According to TASK on r2SCAN geometries, rhombohedral (R3m) InGaZnO$_{4}$ in which 6.25% of the In is replaced by Nb ([Nb] = 7.7×10²⁰ cm⁻³) (Ga and Zn in separate layers, periodic neutral dopants, undoped r2SCAN lattice, site symmetry 3m, no SOC) (remark: not checked against measurements; another form is close in energy, and other methods may prefer it; dopant states pin the Fermi level, so the carrier count is an estimate) has an E$_{V}$(doped) − E$_{V}$(undoped) with the host cores aligned of 0.010 eV, a VBM spectral weight of 99 %, a VBM weight on Nb of 0.0 %, a VB edge exchange splitting (minority spin minus majority spin) of 0.000 eV, a change in CBM energy due to doping, with the host atom cores as reference of 0.049 eV and a band-unfolding weight of the CBM state of 62 %.
According to r2SCAN+rVV10, the band of the bend of CH bonded to two C and Mo (the lower in wavenumber of 2 such; one mode per cell) at the reacting site after the step RuCp2 → Ru(C5H5)* + C5H5* on clean Mo(110) (cell covering 1.1 square nanometres) (remark: such values missed their lab check in r2SCAN+rVV10; the product may have lower forms) has a band position (harmonic approximation) of 663 cm-1 and a ν̃_harm with H replaced by ²H of 474 cm-1.
At the PBEsol on HSE06 geometries level, an Al–Al defect pair ($\mathrm{Al_{Si}}$–$\mathrm{Al_{Si}}$) in hafnon (hafnium silicate) (charge -1, spin 1/2, about Cs symmetry, nucleus: Al with 4 O at 1.70 to 1.81 Å, part of the defect, 1.81 Å from the atom with the most spin) (remark: this charge is never the stable one; the sign means little, as η is near 1) shows a ²⁷Al C$_{Q}$ of 10.9 MHz.
At the r²SCAN level, Mn migration by the interstitial mechanism in cubic BAs (F-43m) (path: the lowest for long-range travel, charge +1) (remark: not checked against measurements) shows a migration energy E$_{m}$ at ΔV/V$_{0}$ = -1.5% (hydrostatic) of 1.633 eV, a migration energy E$_{m}$ at ΔV/V$_{0}$ = +1.5% (hydrostatic) of 1.481 eV, a minimum hopping barrier among orientations at ε$_{biaxial}$ = -2% in the (001) plane of 1.713 eV, a minimum hopping barrier among orientations at ε$_{biaxial}$ = +2% in the (001) plane of 1.402 eV, a lowest migration barrier over all orientations with uniaxial stress along [110] giving -1% strain of 1.525 eV and a lowest migration barrier over all orientations with uniaxial stress along [110] giving +1% strain of 1.444 eV.
According to harmonic transition-state theory on optB88-vdW//rev-vdW-DF2, the elementary step H$_{2}$O* → OH* + H* on EtCp-covered Ir(111) (1.9 EtCp nm⁻²) (1.61 nm² of surface per periodic cell) (remark: the same calculation in rev-vdW-DF2 missed its lab check on clean surfaces' barriers) has a log10 k$_{fwd}$ (s⁻¹) at 200 °C of 4.6, a log10 k$_{fwd}$ (s⁻¹) at 300 °C of 5.7, a log10 k$_{fwd}$ (s⁻¹) at 400 °C of 6.5, a 300 °C reverse rate constant per site at unit coverages, log10(k/s⁻¹) of 8.5 and a log10(reaction probability per collision from the gas) at 300 °C, site blocking by the layer ignored of -4.2.
At the transition-state theory with Eckart tunneling on PW6B95-D3(BJ)//ωB97X-D3(BJ) level, the gas-phase protolysis WCl5 + HBr → WBrCl4 + HCl (remark: the same calculation in ωB97M-V missed its lab check on rates; strong spin-orbit coupling is left out) shows a log₁₀ of the second-order rate constant (cm³ molecule⁻¹ s⁻¹) in the infinite-pressure limit at 100 °C of -14.5, a log₁₀ of the second-order rate constant (cm³ molecule⁻¹ s⁻¹) in the infinite-pressure limit at 200 °C of -14.2, a log₁₀ of the second-order rate constant (cm³ molecule⁻¹ s⁻¹) in the infinite-pressure limit at 300 °C of -14.0 and a log₁₀ of the second-order rate constant (cm³ molecule⁻¹ s⁻¹) in the infinite-pressure limit at 400 °C of -13.8.
At the ωB97X-D3(BJ) level, gaseous CrO2Et2⁺ (doublet, rearranged, cation of: diethyldioxochromium) shows a ZPVE of 3.829 eV.
According to harmonic transition-state theory on RPBE//rev-vdW-DF2, the reaction Co(iPr-amd)2* → Co(CH3CH(CH3)NC(CH2)NCH(CH3)CH3)(iPr-amd)* + H* on Si-terminated CoSi2(111) precovered with 6.1 H per nm² (1.49 nm² cell, iPr-amd: N,N'-diisopropylacetamidinate) (remark: any barrier to entering the layer is left out; may be too fast, as any rise to the separated fragments isn't counted; may be bound too weakly, as this method favours another spin) has a log10(reaction probability per collision from the gas) at 300 °C, site blocking by the layer ignored of -32.4.
According to RPBE on r2SCAN geometries, dissolved Cd in W2C (P-31m) (rich limits set by the pure elements or spontaneous vacancies, ignoring other compounds) (remark: the same calculation in r2SCAN missed its lab check) has an activation energy for W-vacancy-mediated diffusion at equilibrium under W-rich conditions, referenced to the most stable site of 4.22 eV and an activation energy for W-vacancy-mediated diffusion at equilibrium under C-rich conditions, referenced to the most stable site of 4.17 eV.
At the r²SCAN level, an O atom (bonded to 2 In and 2 Zn; 3.52 Å from the defect) at interstitial H (charge +1; as a hydroxyl; nearest metals Zn at 2.2 Å, Zn at 2.5 Å, In at 2.7 Å, In at 2.8 Å and Zn at 2.8 Å) in amorphous In-Zn oxide (In:Zn = 1:3) (remark: not checked against measurements; a learned potential made the glass; without the cell's charged background, about 0.2 eV higher per unit of positive charge; with the core hole its sign may differ) shows an initial-state O 1s binding energy relative to the average for oxygen in the defect-free film of 0.04 eV and an initial-state O 1s core-level binding energy shift relative to the same atom in the defect-free structure of 0.10 eV.
According to r2SCAN+rVV10, acetic acid adsorbed on bare amorphous HfO2 (coverage 0.84 per nm², reacted: split into C2H3O2 (on Hf) and H (on O), 1 O-H bond opened) (remark: not checked against measurements; one small patch, and a learned potential made the glass; other products may be lower) has a reactive adsorption energy relative to the gas-phase molecule (negative = exothermic) of -2.67 eV.
According to HISS, substitutional Nb on the In site ($\mathrm{Nb_{In}}$) in zincblende indium phosphide (F$\bar{4}$3m) (μ$_{tot}$(q = +2) = 0 μB, μ$_{tot}$(q = +1) = 1 μB) (remark: this method missed its lab check) has a double donor level (2+/+) above E$_{v}$ of 0.20 eV and a double donor level (2+/+) below E$_{c}$ of 1.53 eV.